Computed values

With DFT-r2SCAN, we obtain for orthorhombic TaNb₆W [Amm2] a plasma frequency of 7.24 eV, a Fermi-surface rms average of vF of 5.51 ×10⁵ m/s, a resistivity–mean free path product (ρλ) of 5.57 ×10⁻¹⁶ Ω m², a lowest plasma frequency ωp of 6.64 eV, a maximum plasma energy ħω_p of 8.18 eV and a ρλ product along the best axis of 4.42 ×10⁻¹⁶ Ω m². With DFT-r2SCAN, we obtain for tetragonal ordered Au₃Ga₀.₅Al₀.₅ [I4/mmm] a plasma frequency of 7.56 eV, a Fermi-surface rms average of vF of 10.5 ×10⁵ m/s, a resistivity–mean free path product (ρλ) of 9.58 ×10⁻¹⁶ Ω m², a lowest plasma frequency ωp of 6.73 eV, a maximum plasma energy ħω_p of 7.94 eV and a ρλ product along the best axis of 8.93 ×10⁻¹⁶ Ω m². Calculations on cubic Mn₂AuS₄ [Fd-3m] with DFT-r2SCAN yield a plasma frequency of 1.88 eV, a Fermi-surface rms average of vF of 2.44 ×10⁵ m/s, a resistivity–mean free path product (ρλ) of 38.6 ×10⁻¹⁶ Ω m² and a spin polarisation of the current of 100 %. With DFT-r2SCAN, we obtain for tetragonal YTi₂Ga₂ [I4/mmm] a plasma frequency of 3.25 eV, a Fermi-surface rms average of vF of 3.22 ×10⁵ m/s, a resistivity–mean free path product (ρλ) of 16.2 ×10⁻¹⁶ Ω m², a lowest plasma frequency ωp of 2.71 eV, a maximum plasma energy ħω_p of 3.49 eV and a ρλ product along the best axis of 13.9 ×10⁻¹⁶ Ω m².